{"compound": "monoclinic gallium oxide", "system": "Li(Ga)-Cl(O) pair, charge -1, on the Ga site with 4 O at 1.84 to 1.87 Å and the O site with 3 Ga at 1.84 to 1.94 Å, atom: O with 2 Ga at 1.78 to 1.83 Å and 1 Li at 1.81 Å, 1.8 Å from the defect", "method": "PBEsol ΔSCF on r2SCAN geometries", "remark": "such values missed their lab check", "core-level O 1s binding-energy shift (relative to the same site in the perfect crystal) [eV]": -1.62, "core-level O 1s binding-energy shift (relative to the mean over O's sites in the perfect crystal) [eV]": -1.51}
{"compound": "*Co(CO)4 → *Co(CO)3 + *CO on CoAl(110) (Al/Co-terminated, Co precoverage 17.6 nm⁻²)", "system": "periodic surface cell of 0.91 square nanometres", "method": "optB88-vdW//rev-vdW-DF2", "remark": "the same calculation in rev-vdW-DF2 missed its lab check on clean surfaces' barriers", "energy of the transition state relative to the gas-phase reactant [eV]": -3.80}
{"compound": "m-zirconia", "system": "Ga(Zr)-Cl(O) pair, charge -1, spin 1/2, on the O site with 3 Zr at a mean 2.09 Å, about C1 symmetry, nucleus: Zr with 7 O at 2.03 to 2.32 Å, 3.97 Å from the atom with the most spin", "method": "r2SCAN on HSE06 geometries", "remark": "hardly checked against measurements for such a metal; this charge is never the stable one; the orbital term is left out, and may be large; the isotropic part lacks core polarization; in a test radical the isotropic part was over 25% off the all-electron value", "axial ⁹¹Zr hyperfine coupling b (A∥ = a + 2b) [MHz]": 0.91}
{"compound": "the product complex of the gas-phase ligand exchange Ta((CH3)3CN)(N(CH3)2)3 + SiH2Cl2 → Ta((CH3)3CN)(N(CH3)2)2Cl + SiH2ClN(CH3)2", "system": "singlet", "method": "ωB97M-V//ωB97X-D3(BJ)", "remark": "not checked against measurements", "enthalpy at 298 K relative to the separated reactants [kJ/mol]": -142.6}
{"compound": "H-terminated InN(0001)-(2×2) with N adatoms", "system": "reaction NH2(g) + H* → NH3(g) (abstraction by a radical) at a surface N adatom, 1.30 nm² simulation cell", "method": "r2SCAN+rVV10", "N-H distance at the transition state (a bond that the reaction forms) [Å]": 1.20, "N-H distance at the transition state (a bond that the reaction breaks) [Å]": 1.40, "lower bound on the transition state's imaginary frequency [cm-1]": 756}
{"compound": "CH3C(CH)CH3 adsorbed on Al/Ru-terminated RuAl(110)", "method": "RPBE//rev-vdW-DF2", "remark": "the same calculation in rev-vdW-DF2 missed its lab check", "formation energy (against CH4(g) and H2(g)) [eV]": 3.92}
{"compound": "a-InGaZnO4 with 6.9 surface OH sites per nm²", "system": "band of the skeletal bend at Si bonded to four O (mixed with the skeletal bend at O bonded to C and Si; the lower in wavenumber of 2 such; 5 modes per cell) at the reacting site after the step O-H* + Si(OEt)4 → O-Si(OEt)3* + EtOH, slab model with a cell area of 1.2 nm²", "method": "GGA-PBEsol", "remark": "not checked against measurements; one small patch, and a learned potential made the glass; the product may have lower forms; less sure, as it couples to atoms that were held; rough, from few k-points", "infrared intensity (per cell, summed over both in-plane directions) [km/mol]": 140}
{"compound": "gas-phase protolysis Ir(acac)(cod) + (CH3)3CNH2 → Ir((CH3)3CNH)(cod) + Hacac", "system": "Hacac: acetylacetone (enol), acac: acetylacetonate, cod: 1,5-cyclooctadiene", "method": "ωB97M-V//ωB97X-D3(BJ)", "remark": "this method missed its lab check on transition metals' reaction enthalpies", "reaction enthalpy at 298 K [kJ/mol]": 150.7, "Gibbs energy of reaction at 100 °C and 1 bar [kJ/mol]": 145.5, "Gibbs energy of reaction at 200 °C and 1 bar [kJ/mol]": 144.2, "Gibbs energy of reaction at 300 °C and 1 bar [kJ/mol]": 143.0, "Gibbs energy of reaction at 400 °C and 1 bar [kJ/mol]": 141.8}
{"compound": "amorphous In-Ga-Zn oxide (In:Ga:Zn = 2:1:3)", "system": "O atom (bonded to 4 In and 1 Zn; 3.00 Å from the defect) at an O vacancy with one H 2.2 Å away (charge -1; as H on metal; the missing O was bonded to 1 Ga and 2 Zn; the metals nearest to the vacant site are In at 1.6 Å, In at 1.8 Å, Ga at 2.5 Å, Zn at 2.6 Å and Zn at 3.2 Å)", "method": "r²SCAN", "remark": "not checked against measurements; a learned potential made the glass; the structure isn't a minimum in HSE06; metals trap two of the electrons, and in HSE06 such forms are almost never as stable as charge +1; includes a lasting rearrangement of the glass; without the cell's charged background, about 0.2 eV higher per unit of positive charge; with the core hole its sign may differ", "initial-state O 1s binding-energy shift (relative to its element's mean in the defect-free film) [eV]": 0.25, "initial-state O 1s binding-energy shift (relative to the same atom without the defect) [eV]": 0.05}
{"compound": "amorphous Ga-Zn mixed oxide with a molar Ga-to-Zn ratio of 5:1", "system": "O atom (bonded to 3 Ga; 3.74 Å from the defect) at interstitial H (charge -1; as H on metal; nearest metals Ga at 1.6 Å, Ga at 2.7 Å, Ga at 3.2 Å, Ga at 3.2 Å and Zn at 3.4 Å)", "method": "HSE06 on r2SCAN geometries", "remark": "such values missed their lab check; a learned potential made the glass; usually not the lowest form at this charge; includes a lasting rearrangement of the glass", "quadrupole coupling C_Q of ¹⁷O [MHz]": 5.39}
{"compound": "bromellite (beryllium oxide)", "system": "Ar(i) center, chemical potentials referenced to the elemental phases", "method": "r2SCAN with HSE06 band edges", "remark": "a lower state may be missing; not checked against measurements", "formation energy with Fermi level in mid gap [eV]": 12.84, "most stable charge with Fermi level in mid gap [e]": 0.00}
{"compound": "interstitial H in amorphous In2O3 (in cells of 150 atoms)", "system": "realization no. 3 of the 150-atom cell", "method": "HSE06 + transition-state theory with r2SCAN prefactors", "remark": "a learned potential made the glass; the activation energy is too high, to judge by measurements on In-Ga-Zn oxides", "log10 of the defect's diffusivity in cm²/s (charge +1, at 100 °C)": -17.5, "log10 of the defect's diffusivity in cm²/s (charge +1, at 200 °C)": -14.4, "log10 of the defect's diffusivity in cm²/s (charge +1, at 300 °C)": -12.3, "log10 of the defect's diffusivity in cm²/s (charge +1, at 400 °C)": -10.9}
{"compound": "gaseous GeCpMe3", "system": "name: (cyclopentadienyl)trimethylgermane", "method": "binary-encounter-Bethe (BEB) theory on G0W0 levels//ωB97X-D3(BJ)", "remark": "not checked against measurements", "total electron-impact ionization cross section at 10 eV [Å²]": 0.501, "total electron-impact ionization cross section at 12 eV [Å²]": 1.63, "total electron-impact ionization cross section at 15 eV [Å²]": 4.46, "total electron-impact ionization cross section at 20 eV [Å²]": 10.4, "total electron-impact ionization cross section at 30 eV [Å²]": 18.8, "total electron-impact ionization cross section at 50 eV [Å²]": 25.0}
{"compound": "non-crystalline In–Ga–Zn oxide with [In]:[Ga]:[Zn] = 10:1:1", "system": "In atom (bonded to 5 O; to 6 O without the defect; 2.91 Å from the defect) at an O vacancy (charge 0; the missing O was bonded to 4 In; nearest metals In at 1.7 Å, In at 2.0 Å, In at 2.5 Å, In at 2.9 Å and Zn at 3.7 Å)", "method": "r²SCAN", "remark": "such values missed their lab check, which had only other elements; a learned potential made the glass; the sign means little, as η is near 1", "quadrupole coupling C_Q of ¹¹⁵In [MHz]": -174, "field-gradient asymmetry η": 0.94}
{"compound": "adsorbate-free Ru (0001) facet", "system": "N atom (bonded to O and Co, and to 2 Ru of the surface) of intact adsorbed Co(CO)3(NO), θ = 0.99 nm⁻²", "method": "r2SCAN+rVV10", "remark": "partly dissociated, with a bond stretched by over 18%", "bond length N-O [Å]": 1.32, "bond length N-Co [Å]": 1.96, "bond length N-Ru (to the surface) [Å]": 2.03, "height above the adsorbate-free surface's top heavy atom [Å]": 1.5}
{"compound": "α-AlF3(01-12) at the hexacoordinated surface site", "system": "ligand transfer F* + SiHCl(CH3)2 → Cl* + SiHF(CH3)2, which hands Cl to a top Al atom (originally bonded to 6 F), in-plane supercell area: 1.92 nm2", "method": "RPBE//r2SCAN+rVV10", "remark": "not checked against measurements", "energy of the most strongly bound state found (relative to the separated reactants) [eV]": -0.54, "reaction energy (from the most strongly bound state found to the separated products) [eV]": 0.62}
{"compound": "reactant complex of the gas-phase reaction MoO2(acac)2 + SiH3NHSiH3 → MoO2(N(SiH3)2)(acac) + Hacac", "system": "singlet; second reactant: a molecular model of an imide bridge; surface modeled: silicon nitride; Hacac: acetylacetone (enol), acac: acetylacetonate", "method": "ωB97X-D3(BJ)", "entropy at 298 K and 1 bar relative to the separated reactants [J/(mol K)]": -164.0, "total Hirshfeld charge on the first reactant's atoms [e]": 0.10}
{"compound": "a-SiO2 with a free-OH surface coverage of 1.4 groups/nm²", "system": "etch step (*O)3SiF + HF(g) + NH3(g) → (*O)2SiF2 + *OH + NH3(g) (HF breaking the Si-O back bond, with NH3 as the proton's relay), site: Si, initial bonds: F 1.58 Å, O 1.63 Å, O 1.63 Å, O 1.65 Å, bond broken: 1.65 Å, cell area: 1.45 nm²", "method": "r2SCAN+rVV10", "remark": "one patch of a glass that a learned potential made; one site of one small amorphous model; the surface is metastable, as it has a lower form", "length of the new Si-F bond in the product [Å]": 1.58, "length of the new O-H bond in the product [Å]": 0.96}
{"compound": "Mo substituting for Si at the (113) twin boundary in C54 TiSi2", "system": "substituting for Si 0.6 Å from the boundary plane, one solute atom per 0.72 nm², with a the shortest axis and c the longest", "method": "r²SCAN", "remark": "not checked against measurements", "segregation energy from a substitutional site in bulk TiSi2 (negative if bound) [eV]": -1.25}
{"compound": "unsupported (001) nanosheet comprising 6 cationic layers of orthorhombic Pca21-HfO2", "system": "polar axis c, with 2 × (O added as a peroxide) on each face per 26 Å² cell, faces named by its polarization as cut", "method": "r2SCAN+rVV10", "remark": "not checked against measurements; the film left that phase as it relaxed, and what it became depends on the search", "excess stress per face along the cell's 5.01 Å edge (positive if tensile) [N/m]": -2.22}
{"compound": "H2* → 2 H* on Al/Ir-terminated IrAl(110) with 11.7 H atoms per nm² preadsorbed", "system": "periodic surface cell of 1.02 square nanometres", "method": "rev-vdW-DF2", "H-H distance in the transition state (breaking bond) [Å]": 1.13, "magnitude of the transition state's imaginary frequency (rigid slab) [cm-1]": 1025, "net Bader charge on the adsorbate in the transition state [e]": -0.46, "zero-point correction to the forward barrier [eV]": 0.01}
{"compound": "Si2H6 adsorbed on Ru/Si-terminated CsCl-type RuSi(110) precovered with 3.1 PF3 per nm²", "system": "0.97 nm² cell", "method": "optB88-vdW//rev-vdW-DF2", "remark": "the same calculation in rev-vdW-DF2 missed its lab check on clean surfaces; an adsorbate has partly split; it may split as it lands", "adsorption energy (negative if bound) [eV]": -1.98, "change in adsorption energy from the clean surface (positive if weaker) [eV]": 0.57}
{"compound": "the aqueous cleavage of the Sc-N bond of Sc(OH)2(H2O)-NHSc(OH)2(H2O) (a cluster model of ScN) by HF", "system": "3 further explicit waters, etchant at 1 mol/L, a path on which the metal first binds the new group", "method": "ωB97M-V/SMD//B3LYP-D4", "remark": "this method missed its lab check; includes the metal's uptake of water; the metal may hold too few waters; forms with a further bridge, which can be much lower, were left out", "Gibbs energy of the first transition state relative to the separated reactants (Sc-F forms, 25 °C) [kJ/mol]": -65.4, "Gibbs energy of the second transition state relative to the separated reactants (Sc-N breaks and H transfer, 25 °C) [kJ/mol]": -66.7, "Gibbs energy of the product complex relative to the separated reactants (25 °C) [kJ/mol]": -179.2}
{"compound": "NH2NH on (111)-oriented rhodium with a preadsorbed MeCp density of 1.9 × 10¹⁴ cm⁻²", "system": "periodic surface cell of 1.57 square nanometres", "method": "RPBE//rev-vdW-DF2", "remark": "the same calculation in rev-vdW-DF2 missed its lab check on clean surfaces; the clean surface's cell may differ in width", "change in adsorption energy from the clean surface (positive if weaker) [eV]": 0.47}